According to MS0, Al₂Sc₃Ga₂N₇ in I4mm, No. 107 (remark: doubtful: it includes the strain energy of another functional's geometry) has a ΔE_f of -1.20 eV per atom. At the HSE06 level, Cr₇Se₈ in C2/m, No. 12 shows a magnetization M of 1.73 Bohr magnetons per atom.